First-principles data

When neutral antisite Cd on the Te sublattice (next to 2 Cd and 4 Mg) in MgCdTe2 in C2/m (simulation box of 48 atoms) is calculated with HSE06 hybrid DFT, the D(E) averaged from about 0.4 eV below to about 0.4 eV above EF is 0.095 states/eV per atom. When BaCuBiSe3 in P2_1/m is calculated with DFT (PBEsol) (remark: without LO-TO splitting), the highest-frequency Γ mode without LO–TO splitting is 183 cm⁻¹.